DFT results

According to TM, ScZrNO₂ in #24 (remark: doubtful: it includes the strain energy of another functional's geometry) has a heat of formation of -2.73 eV/atom. At the DFT (PBEsol) level, InZrN₂ in #74 shows a volume per atom of 12.4 Å^3/atom. At the r2SCAN meta-GGA level, ordered Mg₀.₅Cd₀.₅Se in #166 shows a computed minimum direct band gap of 1.345 eV. According to DFT (PBEsol), ScMn₂B₆ in #71 (spins ferromagnetic) has an average DOS within approximately ±0.4 eV of the Fermi level of 0.416 states/eV per atom, a spin polarization ratio near the Fermi energy of 8.08 % and a maximum local spin moment of 0.506 μ_B. According to PET-OMAD-S (machine-learned potential), CsKNa2Mg4P4 in I4mm has a frequency of the lowest Γ-point optical mode (negative values denote imaginary frequencies) of 56.76 1/cm. At the r2SCAN meta-GGA level, TaTiRu₂ in #51 (+1.5% biaxial strain in the (010) plane) shows an average DOS within approximately ±0.2 eV of the Fermi level of 0.586 states/eV per atom, an E_strain of 7.482 meV/atom and an average in-plane stress (tensile positive) of 5.406 GPa. At the PET-OMat-S (machine-learned potential) level, TiAg6Al in Pmm2 shows a frequency of the lowest Γ-point optical mode (negative values denote imaginary frequencies) of 58.03 1/cm. At the r2SCAN meta-GGA level, Cd₃SSe₂ in #156 (+1.2% uniaxial strain along [0001]) shows an a-axis lattice constant of 4.266 Å, a c-axis lattice parameter of 21.21 Å, a density of 5.238 g/cm3, a mean NN distance of 2.606 Å, a minimum distance from Se to its nearest neighbors of 2.643 Å and a largest Se–ligand distance in the first coordination shell of 2.673 Å.